Computed values

Formula, Space group, Case, Theory, Remark, Result
ZrHfO4, I-4m2, +1.5% biaxial strain in the (001) plane, optB88-vdW, -, hole mass (harmonic mean over directions) 2.134 m_e
O3 Si1 Sn1, "Pm3̄m, cubic", -, r²SCAN, -, hole mass (harmonic mean over directions) 0.411 m_e; shear modulus (Hill average) 131.5 GPa; Young's modulus (Hill average) 331.1 GPa; elastic constant C11 313.0 GPa; elastic constant C12 187.2 GPa
Lu1 O7 Si2 Y1, "C2, monoclinic", -, GGA-PBE, doubtful, hole mass (harmonic mean over directions) 2.551 m_e
Al1 As2 Ga2 P1, "Cm, monoclinic", +1% biaxial strain in the (001) plane, GGA-PBEsol, -, "hole mass (harmonic mean over directions) 0.166 m_e; energy relative to the unstrained cell 1.756 meV/atom; mean in-plane stress, positive in tension 1.354 GPa"
Bi2 O6 Ru1 Ti1, "R3̄, rhombohedral", -, WC, doubtful: the gap is so narrow that the bands may be inverted, hole mass (harmonic mean over directions) 1.570 m_e
elpasolite K₂NaAlF₆, -, +1% biaxial strain in the (111) plane, r²SCAN, doubtful, hole mass (harmonic mean over directions) 3.738 m_e
Bi1 Na1 O6 Ti1 Zr1, "Cm, monoclinic", -, GGA-PBEsol, doubtful, hole mass (harmonic mean over directions) 1.726 m_e
Bi1 Cl2 Cu1 Te1, "Cmcm, orthorhombic", -, r²SCAN+D3(BJ), -, hole mass (harmonic mean over directions) 1.122 m_e
Cd2 Mg1 S4 Zn1, "P222₁, orthorhombic", -, GGA-PBEsol, -, hole mass (harmonic mean over directions) 0.411 m_e
h-BN, "P6₃/mmc, hexagonal", -2.4% biaxial strain in the (0001) plane, rev-vdW-DF2, doubtful, hole mass (harmonic mean over directions) 0.907 m_e
N2 O1 Si1 Zr1, "Cc, monoclinic", -, GGA-PBE, doubtful, hole mass (harmonic mean over directions) 1.893 m_e
Ge3 N16 Si6 Sn3, "P1, triclinic", -, LDA, doubtful, hole mass (harmonic mean over directions) 1.694 m_e
Cl1 Cs2 I5 Sn1, "I4mm, tetragonal", -, revPBE, doubtful, hole mass (harmonic mean over directions) 1.375 m_e
Mo1 S4 Se4 W3, "P3m1, trigonal", -1% biaxial strain in the (0001) plane, GFN1-xTB (tight binding), -, "hole mass (harmonic mean over directions) 1.228 m_e; energy relative to the unstrained cell 2.320 meV/atom; mean in-plane stress, positive in tension -2.129 GPa"
Al1 In1 N5 Sc3, "I4mm, tetragonal", +2% biaxial strain in the (110) plane, GGA-PBEsol, doubtful: the gap is so narrow that the bands may be inverted, hole mass (harmonic mean over directions) 0.339 m_e
θ-Al₂O₃, "C2/m, monoclinic", -1.6% biaxial strain in the (001) plane, GGA-PBE, -, "hole mass (harmonic mean over directions) 4.233 m_e; energy relative to the unstrained cell 5.919 meV/atom; mean in-plane stress, positive in tension -6.127 GPa"
Ca2 O6 Sn1 Ti1, "P4/mmm, tetragonal", at 12 GPa, r²SCAN, doubtful, hole mass (harmonic mean over directions) 1.075 m_e
YScAlN3, Imm2, +1.2% uniaxial strain along [001], GGA-PBEsol, -, "hole mass (harmonic mean over directions) 0.386 m_e; energy relative to the unstrained cell 1.795 meV/atom; uniaxial stress, positive in tension 4.274 GPa"
Ca2 F6 K1 Rb1, "Fm3̄m, cubic", -, r²SCAN, doubtful, hole mass (harmonic mean over directions) 3.710 m_e
As1 B6 N5, "P6̄m2, hexagonal", -, rev-vdW-DF2, -, hole mass (harmonic mean over directions) 0.424 m_e
Ag1 Li5 Te3, "P6̄2m, hexagonal", -, r²SCAN, -, hole mass (harmonic mean over directions) 0.568 m_e
Ge5 N8 Sn1, "R3̄m, rhombohedral", +1% uniaxial strain along [1-100], GGA-PBE, doubtful, hole mass (harmonic mean over directions) 0.826 m_e
H6 O6 Sc1 Y1, "P6̄, hexagonal", -, GGA-PBE, -, hole mass (harmonic mean over directions) 1.073 m_e
Al1 N2 Sc1, "R3̄m, rhombohedral", "+2% biaxial strain in the (11-20) plane, other dimensions held", TPSS, -, hole mass (harmonic mean over directions) 0.461 m_e
calcite-type ZnCO₃, -, -, GGA-PBEsol, -, hole mass (harmonic mean over directions) 1.661 m_e
Al1 Ga1 S3, "Cc, monoclinic", -, GLLB-SC, doubtful, hole mass (harmonic mean over directions) 1.150 m_e
Pb2 S6 Sc1 Ta1, "C2/m, monoclinic", +1% uniaxial strain along [100], GGA-PBE, -, "hole mass (harmonic mean over directions) 0.489 m_e; energy relative to the unstrained cell 0.532 meV/atom; uniaxial stress, positive in tension 0.771 GPa"
Hf1 O8 Ti3, "Cm, monoclinic", -2.4% biaxial strain in the (001) plane, GGA-PBEsol, -, "hole mass (harmonic mean over directions) 3.056 m_e; mean in-plane stress, positive in tension -8.564 GPa"
TiSi2O6, C2, -1.2% uniaxial strain along [010], GGA-PBE, -, "hole mass (harmonic mean over directions) 2.721 m_e; energy relative to the unstrained cell 0.543 meV/atom; uniaxial stress, positive in tension -0.606 GPa"
Mg6 S7 Zn1, "R3̄m, rhombohedral", +1.5% uniaxial strain along [0001], GGA-PBE, -, "hole mass (harmonic mean over directions) 1.015 m_e; energy relative to the unstrained cell 1.564 meV/atom; uniaxial stress, positive in tension 1.965 GPa"
Mg3 Pb1 S4, "R3m, rhombohedral", -, GGA-PBE, doubtful, hole mass (harmonic mean over directions) 2.280 m_e
GeSi2, P-3m1, "+2% biaxial strain in the (0001) plane, other dimensions held", GFN1-xTB (tight binding), -, "hole mass (harmonic mean over directions) 0.313 m_e; energy relative to the unstrained cell 10.20 meV/atom; mean in-plane stress, positive in tension 3.374 GPa"